Calculations on a free-standing (011) film of 8 cation layers cut from polar orthorhombic (Pca21) ZrO2 (polar axis c, with 1 × (O²⁻ added on the positive face and O²⁻ taken off on the negative face) per 38 Å² cell) with r2SCAN+rVV10 (remark: not checked against measurements; it may have no barrier to the lower form; only metastable) yield a change from the bulk in the spacing between cation layers 7 and 8 (counted from the polarization's positive face) of -4.7 %.
Calculations on an unsupported (-111) nanosheet comprising 8 cationic layers of m-Hf0.5Zr0.5O2 (P21/c) (Hf and Zr in alternate planes, in-plane lattice relaxed, with areas as cut, bare) with r2SCAN+rVV10 (remark: this method missed its lab check) yield a change from the bulk in the spacing between cation layers 7 and 8 (counted from the face with the higher vacuum level) of 0.9 %.
With r2SCAN+rVV10, we obtain for a free-standing (101) film of 12 cation layers cut from polar orthorhombic (Pca21) HfO2 (polar axis c, 1×2 cell, with 1 × (O²⁻ added on the positive face and O²⁻ taken off on the negative face) per 73 Å² cell) (remark: not checked against measurements) a change from the bulk in the spacing between cation layers 7 and 8 (counted from the polarization's positive face) of -0.4 %, a change from the bulk in the spacing between cation layers 8 and 9 (counted from the polarization's positive face) of 0.2 %, a change from the bulk in the spacing between cation layers 9 and 10 (counted from the polarization's positive face) of -0.4 %, a change from the bulk in the spacing between cation layers 10 and 11 (counted from the polarization's positive face) of 3.7 % and a change from the bulk in the spacing between cation layers 11 and 12 (counted from the polarization's positive face) of -8.3 %.